Formula & Symmetry & System & Method & Remark & Highest zone-center phonon [cm-1] \\
\hline
Hg3ZnSe4 & Amm2 & at 2 GPa & PET-OMat-S (machine-learned potential) & without LO-TO splitting & 190 \\
Zr$_4$Si$_2$CN & #164 & (0001) in-plane biaxial strain of -2.25%, no out-of-plane cell relaxation & DFT-r2SCAN & without LO-TO splitting & 590 \\